We ran DFT-PBEsol on brownmillerite Sr2In2O5 [Ima2] (-1.5% uniaxial strain along [010]) and found that its electron effective mass is 0.30 m₀.
We ran DFT-r2SCAN on aluminum tantalum niobium oxide (Al2TaNbO8) [P2] (remark: doubtful) and found that its harmonic mean of the directional hole effective masses is 1.561 m₀.
We ran DFT-PBEsol on intermetallic Ag2Au2Sn [P3m1] and found that its formation enthalpy is 0.06 eV per atom.
When cuprite (Cu2O) (shear strain of +2.25% between the [110] and [001] directions) is calculated with PBEsol+D3, the calculated direct gap Eg,dir is 0.450 eV. In the lab, unstrained Cu2O (Pn-3m) shows a band gap of 2.2 eV (direct).
When LiBaSr3B3N6 [R-3m] is calculated with DFT-PBEsol, the V/N is 14.9 Å³ per atom.
When barium ruthenium iron oxide (Ba2RuFeO6) [Fm-3m] is calculated with DFT-PBEsol (remark: doubtful), the formation enthalpy is -1.98 eV per atom.
We ran DFT-r2SCAN on Y6N5F [C2/m] ((001) in-plane biaxial strain of -1%) and found that its longest N–X distance (X = first-shell neighbor) is 2.462 Å and its strain along the (001) plane normal is 0.553 %.
We ran HSE06+D3(BJ) on HfSn3Se8 [P-3m1] (on the lattice of VSn3Se8) and found that its calculated energy gap is 0.53 eV.
We ran mBEEF on vanadium platinum silicide (VPt4Si5) [P3m1] and found that its calculated energy gap is 0.00 eV.
When Hf2NbTe6 [C2/m] is calculated with BEEF-vdW, the average DOS within approximately ±0.2 eV of the Fermi level is 0.535 states/eV per atom.
We ran rigid-ion Morse (force field) on strontium magnesium oxide (SrMg4O5) [C2/m] ((001) in-plane biaxial strain of +4.5%) and found that its strain energy Es is 24.07 meV per atom and its mean in-plane normal stress in the tension-positive convention is 7.046 GPa.
We ran PET-OMat-S (machine-learned potential) on intermetallic Ru2AgNiAl4 [P4mm] and found that its V/N is 14.0 Å³ per atom.
When Li2MgY3S6 [C2/m] is calculated with r²SCAN+SOC, the calculated energy gap is 0.00 eV.
When cesium niobium oxide (Cs3NbO4) [Imm2] ((001) in-plane biaxial strain of +0.75%) is calculated with vdW-DF, the electron effective mass is 0.54 m₀.
When C6H8As2 [P21/c] (at 4 GPa) is calculated with HSE06+D3(BJ), the calculated direct gap Eg,dir is 1.541 eV and the harmonic mean of the directional hole effective masses is 0.387 m₀.
When barium silver nickel antimonide (Ba2AgNiSb2) [P-6m2] is calculated with DFT-r2SCAN, the average DOS within approximately ±0.2 eV of the Fermi level is 0.537 states/eV per atom, the spin polarization ratio near the Fermi energy is -49.17 %, the G_VRH is 24.21 GPa, the Hill Young's modulus EH is 62.33 GPa, the C11 is 88.82 GPa and the C12 is 43.60 GPa.
When intermetallic CdGa7 [Fm-3m] is calculated with MACE-MPA-0 (machine-learned potential), the B0 is 45 GPa.
When titanium aluminum oxide (TiAlO3) [Pnma] (+1.5% [010] uniaxial strain) is calculated with DFT-r2SCAN, the longest Ti–X distance (X = first-shell neighbor) is 2.265 Å and the avg. transverse strain εT is -0.397 %.
When calcium hafnium zirconium sulfide (Ca4HfZr3S12) [Pm] is calculated with DFT-HSE06, the V/N is 21.7 Å³ per atom.
When ordered Si2.5Ge1.5C [R3m] is calculated with DFT-r2SCAN, the V/N is 16.6 Å³ per atom.
We ran r²SCAN+rVV10 on ordered PBr1.5I1.5 [P-6] (at a pressure of 3 GPa) and found that its average DOS within approximately ±0.2 eV of the Fermi level is 0.923 states/eV per atom.
When magnesium iridium nitride (MgIr2N6) [Cmmm] is calculated with DFT-r2SCAN, the average DOS within approximately ±0.4 eV of the Fermi level is 0.507 states/eV per atom.
When lead cadmium telluride (Pb4CdTe5) [I4/mmm] ((001) in-plane biaxial strain of -2%) is calculated with PET-OMAD-S (machine-learned potential), the strain energy Es is 9.943 meV per atom and the mean in-plane normal stress in the tension-positive convention is -2.599 GPa.
When Ga5Al2As5Sb2 [R3m] (+4.5% [0001] uniaxial strain) is calculated with SG4, the strain energy Es is 16.64 meV per atom and the uniaxial stress (tension positive) is 4.921 GPa.